Computed values

With r2SCAN, we obtain for CsCuBr3 (C2221) (-1.5% biaxial strain in the (010) plane) an E(ε) − E(0) of 1.455 meV/atom and an avg. in-plane stress (+ = tension) of -0.457 GPa.
Calculations on MgBi2TiO6 (R3) (+0.8% biaxial strain in the (0001) plane) with PET-OMat-S (machine-learned potential) yield an E(ε) − E(0) of 1.425 meV/atom and an avg. in-plane stress (+ = tension) of 2.180 GPa.
With PET-OMat-S+D3(BJ) (machine-learned potential), we obtain for KBSi2O6 (P2_12_12_1, no. 19) (uniaxial strain ∥ [001]: +3%, transverse dimensions constant) an E(ε) − E(0) of 5.136 meV/atom and a σ_uniaxial (tensile > 0) of 4.419 GPa.
With PBE, we obtain for HfZrN2F2 (P-4m2, no. 115) (uniaxially strained by +1% along [110]) an E(ε) − E(0) of 1.052 meV/atom and a σ_uniaxial (tensile > 0) of 3.970 GPa.
Calculations on CrTiNbN3 (P-3m1, no. 164) (uniaxially strained by +1.2% along [0001]) with PET-OMat-S (machine-learned potential) yield an E(ε) − E(0) of 0.777 meV/atom and a σ_uniaxial (tensile > 0) of 2.196 GPa.
With PBEsol, we obtain for Nb2CN (R-3m, no. 166) ((0001) in-plane biaxial strain of -0.75%) (remark: doubtful) an E(ε) − E(0) of 2.027 meV/atom.
With PBEsol, we obtain for TaAs (I4_1md, no. 109) ((110) in-plane biaxial strain of -1.5%) an E(ε) − E(0) of 10.91 meV/atom and an avg. in-plane stress (+ = tension) of -7.060 GPa.
Calculations on SrCaZrTiO6 (P4/n, no. 85) (uniaxially strained by -2.4% along [110]) with PET-OMat-S (machine-learned potential) yield an E(ε) − E(0) of 5.891 meV/atom and a σ_uniaxial (tensile > 0) of -6.201 GPa.
Calculations on ordered Sc0.5Al0.5N (P4/mmm, no. 123) ((100) in-plane biaxial strain of +0.8%) with PBEsol yield an E(ε) − E(0) of 2.109 meV/atom and an avg. in-plane stress (+ = tension) of 4.196 GPa.
Calculations on PbSn4Se5 (I4/mmm, no. 139) ((001) in-plane biaxial strain of +1.2%) with PET-MAD-S 1.6 (machine-learned potential) yield an E(ε) − E(0) of 3.247 meV/atom and an avg. in-plane stress (+ = tension) of 1.454 GPa.
Calculations on Ti3MoCN3 (Amm2, no. 38) ((001) in-plane biaxial strain of -2%) with GFN1-xTB (tight binding) yield an E(ε) − E(0) of 7.466 meV/atom and an avg. in-plane stress (+ = tension) of -6.942 GPa.
With MACE-MPA-0+D3(BJ) (machine-learned potential), we obtain for HgBr (I4/mmm) (-0.8% uniaxial strain along [100]) an E(ε) − E(0) of 0.047 meV/atom and a σ_uniaxial (tensile > 0) of -0.060 GPa.
With rigid-ion Morse (force field), we obtain for zircon (ZrSiO4) (uniaxial strain ∥ [001]: +1.5%, transverse dimensions constant) an E(ε) − E(0) of 3.389 meV/atom and a σ_uniaxial (tensile > 0) of 6.490 GPa.
With MACE-MPA-0 (machine-learned potential), we obtain for LaCr2BO6 (R32, no. 155) (+2.25% shear deformation between [1-100] and [0001]) an E(ε) − E(0) of 0.575 meV/atom and a shearing stress of 0.744 GPa.
Calculations on PbCd3Se4 (Cm, no. 8) ((100) in-plane biaxial strain of -2.4%) with PET-OMat-S+D3(BJ) (machine-learned potential) yield an E(ε) − E(0) of 6.341 meV/atom and an avg. in-plane stress (+ = tension) of -1.236 GPa.
With r2SCAN, we obtain for BaSrHfZrO6 (Pmmm, no. 47) (uniaxially strained by +0.5% along [001]) an E(ε) − E(0) of 0.272 meV/atom and a σ_uniaxial (tensile > 0) of 1.217 GPa.